{"formula": "Cs2MgFeC6N6", "sg": "Fm-3m", "case": "Ga dopant on a C site (GaC), 1 of 12 replaced", "xc": "GW (G₀W₀@r²SCAN)", "calculated widest gap near the Fermi level [eV]": 2.874, "calculated gap between filled and empty levels [eV]": 1.878}
{"formula": "CoFCl", "sg": "P21/m", "xc": "r2SCAN", "net moment [μB/atom]": 1.0}